Q: What does PBEsol on r2SCAN geometries give for one extra Sb atom in amorphous SiC:H containing 42% H (q = 0, ensemble mean over amorphous models, lowest-energy site in each) (remark: not checked against measurements; the glass is a bond-switching model)?
A: The dissolution energy relative to bulk Sb is 1.78 eV and the solution energy relative to an isolated Sb atom is -1.32 eV.

Task: estimate the PBEsol on r2SCAN geometries result for a single added Co atom in borophosphosilicate glass of composition B:P:Si = 3:2:14 (total charge +2, E_F halfway between the band edges, sample mean over cells with the metal at each cell's lowest-energy site) (remark: not checked against measurements; the glass is a bond-switching model).
Answer: dissolution energy relative to bulk Co 3.99 eV and solution energy relative to an isolated Co atom -1.83 eV

Task: estimate the r²SCAN result for interstitial hydrogen in Ta5N6 in P6_3/mcm (minimum-energy H site, 1 N in the coordination shell, N dislodged from host lattice sites, H2 as source gas) (remark: not checked against measurements; the real crystal is probably full of vacancies, unlike this ideal one).
Answer: solution energy E_sol excluding zero-point energy 0.61 eV and ZPE-corrected solution energy 0.81 eV

Task: estimate the PBE0-D3(BJ) on r2SCAN+rVV10 geometries result for one NH3 molecule in glassy GeSe2 (lowest-energy site in one cell, centered 1.65 Å from the nearest atom of the pristine glass, shortest contact N–Ge 2.00 Å) (remark: not checked against measurements; a learned potential made the glass; bonds of the glass change).
Answer: solution energy (relative to the free gas, negative if bound) -0.72 eV

Task: estimate the r²SCAN result for interstitial C in ZrSi2 in Cmcm (most stable site, C next to 3 Si and 2 Zr, C taken from CH4 with release of H2) (remark: not checked against measurements).
Answer: solution energy E_sol excluding zero-point energy 4.01 eV and ZPE-corrected solution energy 3.47 eV

Q: What does PBEsol on r2SCAN geometries give for Ga on W's site in W2C in P-31m (remark: not checked against measurements)?
A: The solution energy of Ga relative to bulk Ga and bulk W is 1.69 eV.

Task: estimate the optB86b-vdW on r2SCAN geometries result for Ge on Ni's site in Ni3Si in Pm-3m (remark: not checked against measurements).
Answer: solution energy of Ge relative to bulk Ge and bulk Ni 0.63 eV

Task: estimate the r²SCAN result for a substitutional cadmium impurity at the boron site in TaB2 in P6/mmm (remark: not checked against measurements; the ideal crystal is unstable in this method).
Answer: solution energy of Cd relative to bulk Cd and bulk B 6.79 eV

Task: estimate the optB86b-vdW on r2SCAN geometries result for a substitutional beryllium impurity at the nickel site in NiSi2 in Fm-3m (rich limits from the elemental reference phases or the onset of spontaneous vacancy formation, neglecting secondary compound phases) (remark: not checked against measurements).
Answer: solution energy of Be under Ni-rich conditions, relative to bulk Be 1.99 eV and solution energy of Be under Si-rich conditions, relative to bulk Be 1.01 eV

Task: estimate the PBEsol on rescaled r2SCAN geometries result for P trapped at a vacancy in Al in Fm-3m (P next to 12 Al, including the vacancy's formation, P taken from P2 gas) (remark: not checked against measurements).
Answer: solution energy E_sol excluding zero-point energy -0.72 eV and heat of solution with the ZPE correction calculated in r2SCAN -0.73 eV

Task: estimate the PBEsol on r2SCAN geometries result for Sc on Ni's site in NiSi in Pnma (remark: not checked against measurements).
Answer: solution energy of Sc relative to bulk Sc and bulk Ni 2.16 eV

Q: What does r²SCAN give for Au on N's site in NbN in P-6m2 (rich limits set by the pure elements or spontaneous vacancies, ignoring other compounds) (remark: not checked against measurements)?
A: The solution energy of Au under Nb-rich conditions, relative to bulk Au is 8.50 eV and the solution energy of Au under N-rich conditions, relative to bulk Au is 11.16 eV.